Computed values

Crystal, Symmetry, Case, Method, Remark, Result
pristine (100) surface of TiN, -, "MoO2Cl2 adsorbed on a full inhibitor layer of 1,3-dimethylimidazol-2-ylidene (bound by IMe → C5H7N2* + ½ H2; 3.4 per nm²), less one molecule per cell,, 1.78 nm² cell", r2SCAN+rVV10, not checked against measurements; its electronic state is in doubt, molecular ΔE_ads (negative for binding) -4.77 eV
oxygen vacancy in 3:2:1 amorphous In-Ga-Zn oxide (In:Ga:Zn cation ratio), -, 174-atom sample no. 6, HISS, a learned potential made the glass; not checked against measurements, energy separation EC − ET for the +2/0 transition between the lowest-energy sites of the two charge states -0.07 eV
indium gallium zinc oxide InGaZnO4, "P2/m, #10", "zinc–oxygen divacancy, with its cations ordered, on the O site with 2 Ga + 2 Zn neighbours at a mean 1.99 Å, net spin 0 μB at charge +2 and 1 μB at charge +1, in a metastable form at charge +1", HISS, one charge is never the lowest (negative U); such values missed their lab check, "E_opt (vertical), electron photoionization to the conduction band from charge +1 1.98 eV; vertical emission energy for radiative capture of a hole by the defect in charge state +1 2.06 eV"
amorphous Al2O3 with 7.2 OH per nm², -, "inhibitor layer of butyl(dimethylamino)dimethylsilane (bound by SiMe2(nBu)(NMe2) + H* → SiC6H15* + C2H7N), 1.11 nm² cell", rev-vdW-DF2//r2SCAN+rVV10, r2SCAN+rVV10 missed its lab check on layers' densities and losses; one patch of a glass that a learned potential made; the slab has a lower form, differential reaction energy per molecule between coverages of 0 and 0.9 nm⁻² -1.24 eV; differential reaction energy per molecule between coverages of 0.9 and 1.8 nm⁻² -1.19 eV; differential reaction energy per molecule between coverages of 1.8 and 2.7 nm⁻² -0.80 eV; differential reaction energy per molecule between coverages of 2.7 and 3.6 nm⁻² -0.05 eV
the gas-phase reaction Ga(OEt)3 + HF → GaF(OEt)2 + EtOH, -, -, r2SCAN-D4//PBE0-D3(BJ), not checked against measurements, reaction enthalpy ΔHr at T = 298 K -26.5 kJ/mol
3C-GaP, -, "Ti at the Ga position, charge +1, no free-carrier scattering", r2SCAN + T-matrix and Boltzmann transport, this method missed its lab check on dopants that give free carriers; the defect's scattering is probably a little low, "lattice thermal conductivity at 300 K for a defect concentration of 1 × 10¹⁷ cm⁻³ 104 W/m-K; phonon heat conductivity for 1 × 10¹⁸ defects per cubic centimetre at 300 K 102 W/m-K; phonon contribution to the thermal conductivity at 300 K with 1 × 10¹⁹ defects per cm³ 89.2 W/m-K; lattice heat conductivity for 1 × 10²⁰ defects per cubic centimetre at 300 K 49.9 W/m-K; κph (T = 300 K, n_def = 1 × 10²¹ cm⁻³) 19.8 W/m-K"
a-HfO2 on a-InGaZnO4, -, Hf atom (bonded to 7 O at 1.99 to 2.50 Å; 5.3 Å into the amorphous HfO2 from the interface) in a stack, HSE06 hybrid DFT, one small model of the interface, ground-state IAO charge of Hf 1.52 e
Ge(111) with a monolayer of Cl (one on each outermost Ge atom), -, "etch step (*Ge)3GeCl + H2O(g) → (*Ge)3Ge(OH) + HCl(g) (H2O replacing Cl), 1.25 nm² cell", rev-vdW-DF2//r2SCAN+rVV10, r2SCAN+rVV10 missed its lab check on barriers, "activation energy Ea with respect to the adsorbed reactant state 0.78 eV; ETS (relative to separated reactants) 0.67 eV; activation energy of the reverse reaction starting from the adsorbed products 0.40 eV; overall energy barrier (largest increase from any state to a subsequent one, including desorption) 0.78 eV"
reaction Al(N(CH3)2)2(CH3)* → Al(N(CH3)2)(CH3)* + N(CH3)2* on Al-terminated γ-TiAl(110), -, -, rev-vdW-DF2, this method missed its lab check, "transition-state energy relative to the adsorbed reactant 0.77 eV; apparent activation barrier, referenced to the gas-phase reactant -1.88 eV"
a-In-Ga-O (cation ratio In:Ga = 3:1), -, "Ga atom (bonded to 4 O; 3.91 Å from the defect) at an O vacancy (charge 0; the missing O was bonded to 4 In; nearest metals In at 1.8 Å, In at 2.2 Å, In at 2.3 Å, In at 2.4 Å and Ga at 3.6 Å)", r2SCAN meta-GGA, such values missed their lab check; a learned potential made the glass, NQCC C_Q for Ga-71 18.4 MHz; η (EFG) 0.30
diamond cubic Si, "Fd-3m, #227", "substitutional Pt, net spin 0 μB at charge +2 and 1 μB at charge +1", HSE06 hybrid DFT, such values missed their lab check, "E(q = +2, Req of q = +1) − E(q = +2, Req of q = +2) 0.13 eV; electron–phonon coupling strength (Huang–Rhys factor) in charge state +2, from the geometry of charge state +1 8.1; ħω_eff, charge state q = +2, along the +2/+1 configuration coordinate 16 meV; E(q = +1, Req of q = +2) − E(q = +1, Req of q = +1) 0.14 eV; electron–phonon coupling strength (Huang–Rhys factor) in charge state +1, from the geometry of charge state +2 8.7; ħω_eff, charge state q = +1, along the +2/+1 configuration coordinate 16 meV"
free-standing (110)-cut membrane of rutile-structured TiO2 (P42/mnm) comprising 4 cationic layers, -, "2×1 cell, with 2 H2O taken up on each face per 38 Å² cell", one-shot HSE06 on r2SCAN+rVV10 orbitals and geometries, not checked against measurements; sensitive to the arrangement of H; one-shot gaps come out too wide in this compound; the k-mesh can miss a band edge, Eea averaged over the two sides 3.04 eV; calculated band gap (counting any surface states) 4.07 eV
polar orthorhombic (Pca21) HfO2 with Si on 6.25% of the cation sites, -, "(001) film at -3% biaxial strain, one quasi-random Hf30Si2O64 cell, uniform polarization reversal with the polar and spacer layers swapping roles", r2SCAN meta-GGA, not checked against measurements, activation barrier for ferroelectric switching 89.3 meV per formula unit; total energy change on polarization reversal with the dopant configuration frozen 0.0 meV per formula unit; half of the polarisation reversal 2P_s along the c-axis 54.9 μC/cm²
Ta atom adsorbed on the Si/Ta-terminated (11-20) surface of C40 TaSi2, -, "ideal cut, lowest-energy termination", r2SCAN + transition-state theory with r2SCAN vibrations, this method missed its lab check on pure metals' adatoms; a lower path may exist; uses lower magnetic states in which it wasn't relaxed; this ideal face wouldn't be stable in equilibrium, "log₁₀(D∥ / cm² s⁻¹) of the defect at 300 °C, parallel to [001] -34.7; common logarithm of the surface mass-transport product δD (cm³/s) for diffusion along [001] in stoichiometric material at 100 °C -72.7; common logarithm of the surface mass-transport product δD (cm³/s) for diffusion along [001] in stoichiometric material at 300 °C -50.6; common logarithm of the surface mass-transport product δD (cm³/s) for diffusion along [001] in stoichiometric material at 400 °C -44.5"
otherwise H-covered Si(001)-2×1, -, "reaction B2H6(g) → BH3* + BH3(g) (dissociative adsorption; one BH3 stays on the Si atom) at the two atoms of one dimer (bare Si and bare Sb), 2.36 nm² cell", rev-vdW-DF2//r2SCAN+rVV10, r2SCAN+rVV10 missed its lab check on barriers; no saddle was found; other bonds change too; the surface rearranged as it relaxed, activation barrier relative to the start of the reaction pathway 1.28 eV; overall energy barrier including desorption (largest rise from any state to a later one) 1.28 eV
Ba-substituted polar orthorhombic HfO2 with Ba on 3.12% of cation sites and 1.56% of the O sites vacant to compensate it, -, "(111) film at +2% biaxial strain, one quasi-random Hf31BaO63 cell, lowest unconstrained path found for polarization reversal in 32 formula units", HSE06 on r2SCAN+rVV10 geometries, not checked against measurements, activation barrier for ferroelectric switching 39.2 meV per formula unit
reaction of adsorbed NH3 with adsorbed F to form adsorbed NH2 and adsorbed HF on the Si-terminated (111) facet of CoSi2, -, -, optB88-vdW//rev-vdW-DF2, the same calculation in rev-vdW-DF2 missed its lab check; a lower minimum lies just before the saddle, ΔE‡ from the separately adsorbed reactants 1.24 eV
dissociative electron attachment to gas-phase C2H5F giving CH2FCH2⁻ (a weakly bound complex of fragments) + H, -, parent molecule: fluoroethane, ωB97M-V//ωB97X-D3(BJ), not checked against measurements, thermodynamic threshold energy at 0 K 2.55 eV
"amorphous Si2N2O with 1.7 NH2, 3.4 OH and 3.4 NH per nm²", -, "reaction O-H* + Ru(tmm)(CO)3 → O-Ru(CO)3(tmm·H)* (Ru(tmm)(CO)3 = tricarbonyl(trimethylenemethane)ruthenium) at a full inhibitor layer of (dimethylamino)trimethylsilane (bound by SiMe3(NMe2) + H* → SiC3H9* + C2H7N; 2.5 per nm²), less one molecule per cell,, 1.18 nm² cell, gas at 10 Pa", transition-state theory on r2SCAN+rVV10, "not checked against measurements; its edge-sharing tetrahedra may be unusually reactive; one patch of a glass that a learned potential made; the product can fall back, so it assumes a further step that takes 1 s; the slab has a lower form; with estimated vibrations", "log10(r_net / s⁻¹) per site at 150 °C, competing reactions neglected -20.8; log10(r_net / s⁻¹) per site at 250 °C, competing reactions neglected -19.4; log10(r_net / s⁻¹) per site at 350 °C, competing reactions neglected -18.5"
gas-phase dissociation BH3(OMe2) → BH2(OMe2) + H, -, -, B2GP-PLYP-D3(BJ)//ωB97X-D3(BJ), not checked against measurements, bond dissociation energy D_0 4.28 eV
Ti substituting for Mo adjacent to V_S in free-standing monolayer 2H-MoS2, -, -, r2SCAN+rVV10, not checked against measurements, "formation energy when neutral (from hcp Ti, bcc Mo and α-S) 2.27 eV"
self-trapped-hole peroxide state (q = +2) in a-In-Ga-Zn-O with In:Ga:Zn = 10:1:1, -, "charge +2, as a peroxide ion, with O bonded to In at 2.27 Å, In at 2.35 Å, In at 2.40 Å, and O bonded to Ga at 1.98 Å, Zn at 2.16 Å, In at 2.46 Å", r2SCAN meta-GGA, a learned potential made the glass, "bond length d(O-O) 1.509 Å; highest defect-mode frequency in the harmonic, fixed-host approximation 825 cm⁻¹; average net Bader charge on that O -0.72 e"
Si (Fd-3m) with Te on 3.12% of the Si sites (1.5×10²¹ cm⁻³), -, "periodic array of neutral dopants, at the undoped r2SCAN lattice, no spin-orbit coupling", HSE06 on r2SCAN geometries, "not checked against measurements; the mass is rough, as the band is strongly mixed", "ratio of doped to pristine band group velocity at the Fermi level, with supercell folding corrected for 1"
reaction SbFCl2(g) + e⁻ → SbCl2⁺(g) + F(g) + 2e⁻, -, -, CCSD(T)//ωB97X-D3(BJ), not checked against measurements, thermodynamic threshold energy at 0 K 12.97 eV
C-alloyed polar Pca2₁ Hf0.5Zr0.5O2 with C on 3.12% of cation sites, -, "stress-free, one quasi-random Zr16Hf15CO64 cell, single domain, axis 1 the long one and 3 along the polarization as counted from fluorite", HSE06 hybrid DFT, not checked against measurements, piezoelectric tensor component e33 -1.02 C m⁻²; piezoelectric tensor component e31 -1.76 C m⁻²; piezoelectric tensor component e32 -1.40 C m⁻²; piezoelectric tensor component e15 -0.31 C m⁻²; piezoelectric tensor component e24 0.46 C m⁻²
reaction BF2(OH2)(g) + e⁻ → BF(OH2)⁺(g) + F⁻(g) + e⁻, -, -, CCSD(T)//ωB97X-D3(BJ), not checked against measurements, thermodynamic threshold energy at 0 K 9.67 eV
ScAl intermetallic, "Pm-3m, #221", Sc-site vacancy, r2SCAN meta-GGA, this method missed its lab check on diffusion in compounds, "migration barrier 1.56 eV; activation energy for diffusion (formation + migration), stoichiometric crystal at 300 °C 2.30 eV"
a-In–Ga–Zn–O with cation ratio In:Ga:Zn = 4:2:3, -, "O atom (bonded to 2 In and 2 Zn; 3.59 Å from the defect) at an O vacancy holding two H (charge +2; as one H on metal and a hydroxyl; the missing O was bonded to 3 In; nearest metals In at 2.1 Å, In at 2.5 Å, Zn at 2.8 Å, In at 2.9 Å and Zn at 3.4 Å)", HSE06 on r2SCAN geometries, such values missed their lab check; a learned potential made the glass, NQCC C_Q for ¹⁷O 2.22 MHz
the reaction Rh(acac)3* → Rh(CH3C(O)CHC(CH2)O)(acac)2* + H* on Rh(111) precovered with 15.9 Si per nm², -, "1.57 nm² cell, acac: acetylacetonate", rev-vdW-DF2, this method puts whole depositions too far uphill, ΔE_rxn (species adsorbed separately) -1.49 eV
zinc selenide ZnSe, "F-43m, #216", "coherent twin interface on the (111) plane, a rotation twin, with 10×10²⁰ free electrons per cm³", LDA on r2SCAN geometries, not checked against measurements, planar fault energy 15.1 mJ/m²
"freestanding (001)-oriented HfO2 thin film 6 cation layers thick, cut from the ferroelectric orthorhombic Pca2_1 phase", -, "polar axis c, with 1 × (O replaced by NH) on each face per 26 Å² cell, faces named by its polarization as cut", LDA on r2SCAN+rVV10 geometries, not checked against measurements, ΔE_bulk of the parent phase relative to the m-phase (P21/c) 48.6 meV per cation
the gas-phase dissociative ionization e⁻ + HfHCl → HfCl⁺ + H + 2 e⁻, -, -, r2SCAN-D4//ωB97X-D3(BJ), not checked against measurements, thermodynamic threshold energy at 0 K 9.84 eV